DFT results

Sn3NiCa3(20-1) surface in C2/m, no spin by r²SCAN+rVV10 => surface energy 0.65 J/m2